Ag2TaNbO6 in R3; DFT (PBEsol); hole eff. mass (directional harmonic avg.) 1.658 m_e
InGa5N6 in Cm; DFT (PBEsol); hole eff. mass (directional harmonic avg.) 0.386 m_e